rev-vdW-DF2 run on AlMe2F adsorbed on bare Cu(111), molecularly adsorbed at 1.14 per nm² finished: shortest Al(adsorbate)-Cu(surface) bond length = 2.75 Å
rev-vdW-DF2 run on AlH₂ adsorbate on the aluminum-terminated (001) face of θ-CuAl₂ finished: shortest adsorbate-to-substrate Al–Cu bond distance = 2.57 Å, d_min(Al_ads-Al_surf) = 2.71 Å, shortest adsorbate-to-substrate H–Al bond distance = 1.76 Å, longest Al-H bond length in the adsorbate = 1.79 Å